optB88-vdW gives YHBrI (space group P63mc) (remark: doubtful: it includes the strain energy of another functional's geometry) an energy of formation of -1.70 eV per atom.

r2SCAN meta-GGA gives Hf₆AlInP₂ (space group Amm2) an energy of formation of -0.70 eV per atom.

rev-vdW-DF2 gives TiSn2TaSe8 (space group P2/m) an energy of formation of -0.61 eV per atom.

HSE06 hybrid DFT gives Zr₃Co (space group Cmcm) an energy of formation of -0.04 eV per atom.

MACE-MPA-0 (machine-learned potential) predicts that SrVCoP2 (space group I-4m2) has an energy of formation of -0.84 eV per atom.

r2SCAN meta-GGA predicts that BaMgZr₂O₆ (space group I4̄2m) has an energy of formation of -3.36 eV per atom.

HSE06 hybrid DFT gives PbIn₂O₄ (space group Fd3̄m) an energy of formation of -1.45 eV per atom.

mBEEF predicts that Te₂As₂S (space group P1̄) (remark: doubtful: it includes the strain energy of another functional's geometry) has an energy of formation of -0.01 eV per atom.

r2SCAN meta-GGA predicts that Ni8Pd2AlGa5 (space group I4/mmm) has an energy of formation of -0.40 eV per atom.

r2SCAN+rVV10 gives Fe3Co3Ni2 (space group R-3m) (remark: doubtful: it includes the strain energy of another functional's geometry) an energy of formation of 0.02 eV per atom.

GGA-PBEsol gives CsRh₂As₂ (space group I4/mmm) an energy of formation of -0.61 eV per atom.

r2SCAN meta-GGA predicts that CdIn₂GeAs₄ (space group I4̄2m) has an energy of formation of -0.27 eV per atom.